DFT results

At the PBEsol level, the Si supercell containing 1 As, 1 F and 2 H with 2 host Si missing (model 240628) shows an E_rel (start = 0) of -1.98 eV.